{"formula": "MnSe", "sg": "P4/nmm", "xc": "r²SCAN", "calculated density [g/cm^3]": 4.49, "atomization energy per atom [eV atom⁻¹]": 3.78, "expt.": "MnSe (Fm-3m): density 5.45 g/cm³; MnSe (α, Fm-3m): cohesive energy 697.5 kJ/mol (298 K, mass spectrometry)"}
{"formula": "Na2TcPb", "sg": "F-43m", "case": "spin polarization neglected", "xc": "r²SCAN", "calculated density [g/cm^3]": 7.21, "atomization energy per atom [eV atom⁻¹]": 2.21, "density of states at the Fermi energy [per eV per atom]": 0.779}
{"formula": "Zr3O", "sg": "P6/mmm", "case": "(20-21) face", "xc": "GGA-PBEsol", "E_vac − E_F [eV]": 3.35}
{"formula": "CaMgMn2Ge2", "sg": "P4mm", "xc": "r²SCAN", "bulk modulus [GPa]": 61}